When Li2Pt2Ga3Sn in R3m is calculated with DFT-r2SCAN, the density is 9.94 g/cm³, the cohesive energy is 3.85 eV/atom and the states at Fermi level is 0.19 per eV per atom.